| compound | symmetry | case | functional | remark | result |
|---|---|---|---|---|---|
| OZn | - | pair made of substitutional sodium on the zinc site and an interstitial lithium atom, charge 0, atom: Na with 4 O at 2.13 to 2.26 Å and 1 Li at 2.41 Å, part of the defect | r2SCAN ΔSCF | such values missed their lab check, which had only other elements | core-level Na 1s binding-energy shift (relative to Na on Zn's site at charge -1) 0.82 eV; initial-state part of the Na 1s shift (relative to Na on Zn's site at charge -1) 0.88 eV; final-state (screening) part of the Na 1s shift (relative to Na on Zn's site at charge -1) -0.06 eV |
| CdTe | - | pair made of substitutional chlorine on the tellurium site and substitutional sodium on the cadmium site, charge 0, atom: Na with 1 Cl at 2.69 Å and 3 Te at 3.03 to 3.04 Å, part of the defect | r2SCAN ΔSCF | such values missed their lab check, which had only other elements | core-level Na 1s binding-energy shift (relative to Na on Cd's site at charge -1) 1.09 eV; initial-state part of the Na 1s shift (relative to Na on Cd's site at charge -1) 0.82 eV; final-state (screening) part of the Na 1s shift (relative to Na on Cd's site at charge -1) 0.27 eV |
| MgO | Fm-3m | Na on Mg's site next to interstitial H, charge 0, atom: Na with 1 H at 1.79 Å and 6 O at 2.09 to 2.35 Å, part of the defect | PBEsol ΔSCF on r2SCAN geometries | such values missed their lab check, which had only other elements | core-level Na 1s binding-energy shift (relative to Na on Mg's site at charge -1) 0.88 eV |
| alpha-quartz O2Si | - | pair made of substitutional magnesium on the silicon site and an interstitial sodium atom, charge -1, atom: Na with 7 O at 2.14 to 2.74 Å and 1 Mg at 2.63 Å, part of the defect | r2SCAN ΔSCF | such values missed their lab check, which had only other elements | core-level Na 1s binding-energy shift (relative to interstitial Na at charge +1) -2.55 eV; initial-state part of the Na 1s shift (relative to interstitial Na at charge +1) -2.40 eV; final-state (screening) part of the Na 1s shift (relative to interstitial Na at charge +1) -0.15 eV |